[r2SCAN] tetragonal Rb2Cu2TiS4 (rubidium copper titanium sulfide) [P42/mcm], (001)-oriented surface: surface formation energy = 0.35 J/m²
[r2SCAN+rVV10] GeSiBr [P-3m1], (01-13) surface (remark: may be polar): surface formation energy = 0.76 J/m²
[r2SCAN] rhombohedral Bi2TeF4(10-17) surface [R-3m]: surface formation energy = 0.23 J/m²
[r2SCAN] monoclinic Nb5TcNi2B6 (niobium technetium nickel boride) [Cm], (101)-oriented surface, ISPIN = 1: surface formation energy = 3.31 J/m²
[r2SCAN] Sr2InSbO6 [P21/c], (001) surface: surface formation energy = 1.31 J/m²
[r2SCAN] monoclinic MgCo2O4 (magnesium cobalt oxide) [P2/m], (20-1)-oriented surface, ISPIN = 1: surface formation energy = 2.04 J/m²
[r2SCAN] chalcopyrite ZnGeP2(100) surface: surface formation energy = 0.98 J/m²
[r2SCAN] RhBe2 [I4/mmm], (001) surface: surface formation energy = 1.36 J/m²